First-principles data

Formula & Space group & Case & Functional & Remark & Result \\
\hline
thermal ALD of IrSi on Si-terminated IrSi(011) (axes b < a < c) from Ir(EtCp)(cod), then SiH4, then H2 & - & doses: 10 Pa for 2 s then 100 Pa for 10 s then 100 Pa for 10 s, with 5 s purges, cod: 1,5-cyclooctadiene & a mean-field microkinetic model on optB88-vdW//rev-vdW-DF2 (worse than guessing on published processes) & this model missed its lab check; growth from the precursor alone may be false; the model has no sink for the precursor's carbon, so any that stays limits growth; no growth of IrSi, with solid SiC favoured; that may be false, as this functional puts deposition too far uphill & net Ir growth per cycle (100 °C) 0.00 atoms/nm²; net Si growth per cycle (100 °C) 0.00 atoms/nm²; net Ir growth per cycle (300 °C) 0.00 atoms/nm²; net Si growth per cycle (300 °C) 0.00 atoms/nm²; net Ir growth per cycle (400 °C) 0.015 atoms/nm²; net Si growth per cycle (400 °C) 0.025 atoms/nm² \\
bare TiN(100) surface & - & reaction Mo(C6H6)2 → C12H11Mo* + H* (by C-H scission, on the surface's metal atoms) at a full inhibitor layer of acetylacetone (enol) (bound by Hacac → C5H7O2* + ½ H2; 3.4 per nm²), lateral cell area 1.78 nm², under 10 Pa of gas & transition-state theory on optB88-vdW//r2SCAN+rVV10 & not checked against measurements; from a constrained structure, not a true saddle; its electronic state is in doubt; with estimated vibrations & log10 of the rate constant of the reaction from the adsorbed state in s⁻¹ (250 °C) -37.5 \\
amorphous indium gallium zinc oxide with an atomic ratio of In:Ga:Zn = 1:1:2 & - & O atom (bonded to 1 In, 1 Ga and 1 Zn at 1.79 to 2.13 Å), melt-quench model no. 2, without defects & r2SCAN meta-GGA & such values missed their lab check; a learned potential made the glass & quadrupole coupling C_Q of ¹⁷O 5.65 MHz; field-gradient asymmetry η 0.34 \\
MoOCl4_ads → MoCl4_ads + O_ads on silicon-terminated Mo5Si3(110) & - & - & harmonic transition-state theory on RPBE//rev-vdW-DF2 & it probably has a faster way to split; further bonds break past the saddle & log10 of the forward rate constant in s⁻¹ (200 °C) 9.8; log10 of the forward rate constant in s⁻¹ (300 °C) 10.3; log10 of the forward rate constant in s⁻¹ (400 °C) 10.7; log10 of the reaction probability per collision from the gas (300 °C) 0.0 \\
amorphous Si3N4 with 4.3 NH2 and 4.3 NH per nm² & - & reaction N-H* + HfCp2Me2 → N-Hf(C5H5)2Me* + CH4 (HfCp2Me2 = bis(cyclopentadienyl)dimethylhafnium) at a full inhibitor layer of acetylacetone (enol) (bound by Hacac + NH2* → C5H7O2* + NH3; 3.4 per nm²), 1.16 nm² cell & optB88-vdW//r2SCAN+rVV10 & not checked against measurements; from a constrained structure, not a true saddle; its edge-sharing tetrahedra may be unusually reactive; one patch of a glass that a learned potential made; the slab has a lower form & transition-state energy (relative to the separated reactants) 7.22 eV; activation barrier (from the adsorbed state) 8.14 eV; shift of the transition-state energy by the inhibitor (inhibited less uninhibited surface, each at its best site) 7.26 eV \\
amorphous In-Ga-O with In:Ga = 1:2 & - & In atom (bonded to 5 O and 1 H; to 5 O without the defect; 2.10 Å from the defect) at an O vacancy holding one H (charge -1; as H on metal; the missing O was bonded to 4 In; nearest metals In at 2.0 Å, In at 2.1 Å, In at 2.2 Å, In at 2.8 Å and Ga at 3.3 Å) & r2SCAN meta-GGA & not checked against measurements; a learned potential made the glass; metals trap two of the electrons, and in HSE06 such forms are almost never as stable as charge +1; without the cell's charged background, about 0.2 eV higher per unit of positive charge; with the core hole its sign may differ & initial-state In 1s binding-energy shift (relative to its element's mean in the defect-free film) -0.23 eV; initial-state In 1s binding-energy shift (relative to the same atom without the defect) -0.04 eV \\
entrance-channel complex of the gas-phase Al(CH3)3 + H2O2 → Al(CH3)2(OOH) + CH4 protolysis & - & spin multiplicity 1 & PW6B95-D3(BJ)//ωB97X-D3(BJ) & not checked against measurements & enthalpy at 298 K relative to the separated reactants -61.2 kJ/mol \\
SiHCl2* on Si-terminated TiSi2(021) (C49 phase, cell with a < c < b) & - & - & RPBE//rev-vdW-DF2 & the same calculation in rev-vdW-DF2 missed its lab check & formation energy (against HCl(g), SiH4(g) and H2(g)) -1.60 eV \\
Rh (fcc) sigma-3 (112)[1-10] symmetric tilt grain boundary containing P & - & A = 0.71 nm² per solute & DFT (PBEsol) & the same calculation in r2SCAN missed its lab check & segregation energy from a substitutional site in bulk Rh (negative if bound) (most stable site) -1.29 eV \\
α-quartz SiO2 & P3221 & Zn on Si's site, charge -2, atom: O with 1 Si at 1.56 Å and 1 Zn at 1.92 Å, 1.9 Å from the defect & r2SCAN meta-GGA & - & Bader charge of O (ground state) -1.52 e; change in the Bader charge of O (from the perfect crystal) 0.11 e \\
amorphous InGaZnO4 with a low mass density of 5.24 g cm⁻³ & - & In atom (neighbours O at 2.12, 2.14, 2.16, 2.18, 2.26 and 2.42 Å; nearest metal In at 3.16 Å; 4.45 Å from the defect) at an O vacancy (charge +1; the missing O was bonded to 1 In, 1 Ga and 1 Zn; nearest metals In at 1.8 Å, Zn at 2.1 Å, Ga at 2.8 Å, In at 3.0 Å and Ga at 3.3 Å) & LAK on r2SCAN geometries & a learned potential made the glass; this form is never the stable one in HSE06 & net s spin on the atom (in its PAW sphere) 0.002 electrons; net p spin on the atom (in its PAW sphere) 0.000 electrons; net d spin on the atom (in its PAW sphere) 0.000 electrons \\
third intermediate in the aqueous cleavage of the B-N bond of B(OH)2-NHBH2 (a cluster model of boron nitride) by HF with H3O⁺ & - & 3 further explicit waters, etchant at 1 mol/L, its parts already together, associative path; at this point: adduct & ωB97M-V/SMD//B3LYP-D4 & - & B-N Wiberg bond order (bond to the leaving group) 0.53; intrinsic atomic orbital charge on the central B 0.98 e; intrinsic atomic orbital charge on the leaving N -0.77 e; B-F Wiberg bond order (new bond) 0.76 \\
Si(111), with one H on each top Si atom & - & etch step (*Si)SiH2F + HF(g) + H2O(g) → *SiH + H2O(g) + SiH2F2(g) (HF breaking the last Si-Si back bond, with H2O as the proton's relay), 1.15 nm² cell & transition-state theory on RPBE//r2SCAN+rVV10 & r2SCAN+rVV10 missed its lab check on barriers & log10 of the rate constant of crossing the barrier in s⁻¹ (from the adsorbed state, 25 °C) -9.7 \\
gas-phase reaction CH3C(O)OH + cyclo[OSiH2OSiH2] → CH3C(O)OSiH2OSiH2OH & - & second reactant: a molecular model of a siloxane ring of two Si; surface modeled: silica & CCSD(T)//ωB97X-D3(BJ) & not checked against measurements & reaction enthalpy at 298 K -136.2 kJ/mol \\
the gas-phase dissociative electron attachment e⁻ + SiCl(OMe)3 → Si(OMe)3 + Cl⁻ & - & - & r2SCAN-D4//ωB97X-D3(BJ) & not checked against measurements & thermochemical threshold energy at 0 K 1.46 eV \\
amorphous In-Zn-O with In:Zn = 1:1 & - & O atom (neighbours Zn at 1.98 Å (which has 5 O), Zn at 2.02 Å (4 O), Zn at 2.02 Å (4 O), In at 2.16 Å (5 O); 2.42 Å from the defect) at interstitial H (charge 0; as H on metal; nearest metals Zn at 1.7 Å, In at 2.1 Å, In at 2.4 Å, In at 3.0 Å and In at 3.3 Å) & HSE06 on r2SCAN geometries & a learned potential made the glass; the structure isn't a minimum in HSE06; this form is never the stable one in HSE06 & net s spin on the atom (in its PAW sphere) 0.004 electrons; net p spin on the atom (in its PAW sphere) 0.135 electrons \\
amorphous indium gallium zinc oxide with an atomic ratio of In:Ga:Zn = 3:1:1 & - & O atom (neighbours Ga at 1.90 Å (which has 4 O), In at 2.22 Å (6 O), In at 2.32 Å (6 O)), melt-quench model no. 4, without defects & r2SCAN meta-GGA & not checked against measurements; a learned potential made the glass & initial-state O 1s binding-energy shift (relative to its element's mean in the defect-free film) -0.29 eV \\
antiparallel-stacked bilayer SnS2 (AbC CbA) & - & with +2% biaxial strain applied, stacking notation starts at the bottom, capitals mark anions & optB86b-vdW & not checked against measurements; sensitive to the choice of valence shells & energy relative to AbC AcB stacking 93.08 meV per unit cell; interlayer spacing between the facing atomic planes 3.702 Å \\
HfSiO4 & I41/amd & (N_{O}–H_{i}) defect complex, charge +1, spin 1/2, about C1 symmetry, nucleus: Hf with 7 O at 2.04 to 2.30 Å, 1 N at 2.23 Å and 1 H at 2.55 Å, 2.23 Å from the atom with the most spin & PBEsol on HSE06 geometries & this charge is never the stable one; the isotropic part lacks core polarization & isotropic ¹⁷⁷Hf hyperfine coupling a -13.3 MHz; axial ¹⁷⁷Hf hyperfine coupling b (A∥ = a + 2b) -0.52 MHz \\
a shorted capacitor of tetragonal (P4mm) PbTiO3 (001) between Pd(001) electrodes & - & 17 cation planes thick, ending in TiO2, fcc Pd strained to fit the film, abrupt single-domain model & spin-polarized r2SCAN+rVV10 on geometries relaxed without spin & the same calculation in HSE06 missed its lab check; carriers spilled into the film in r2SCAN+rVV10, so barriers and fields reflect a pinned band edge, not the interface & electron barrier (interface that the polarization points away from) 1.12 eV; electron barrier (interface that the polarization points toward) -0.06 eV; hole barrier (interface that the polarization points away from) 0.88 eV; hole barrier (interface that the polarization points toward) 2.06 eV \\
elementary step CH3N(CH3)CHC(CH3)O* → CH3N(CH)CH3* + CH3CO* on Ni-terminated δ-phase Ni2Si(100) (b < a < c setting) & - & - & r2SCAN+rVV10//rev-vdW-DF2 & not checked against measurements & reaction energy (each species adsorbed separately) 0.64 eV \\
aluminum arsenide (AlAs) & - & La_{Al}, neutral, defect concentration 1 × 10²⁰ cm⁻³ & r2SCAN + T-matrix and Boltzmann transport & this method missed its lab check & lattice thermal conductivity at 200 K 32.4 W/(m K); lattice thermal conductivity at 400 K 21.9 W/(m K); lattice thermal conductivity at 600 K 16.8 W/(m K) \\
CdTe & F-43m & slip by 1/2[1-10] on (111), in the glide set & PBEsol on r2SCAN geometries & not checked against measurements & unstable stacking fault energy (also relaxed sideways) 541 mJ/m² \\
amorphous HfO2 with 6.7 OH/nm² & - & MoO2Cl2 adsorbed on a full inhibitor layer of butanethiol (bound by BuSH + OH* → C4H9S* + H2O; 3.3 per nm²), 1.19 nm² surface unit cell & transition-state theory on r2SCAN+rVV10 & not checked against measurements; one patch of a glass that a learned potential made; with estimated vibrations & Arrhenius activation energy of molecular desorption (400 °C) 1.19 eV; log10 of the prefactor of molecular desorption in s⁻¹ (400 °C) 17.9; log10 of the rate constant of molecular desorption in s⁻¹ (250 °C) 6.5; log10 of the rate constant of molecular desorption in s⁻¹ (400 °C) 9.0; log10 of the rate constant of molecular desorption in s⁻¹ (550 °C) 10.7 \\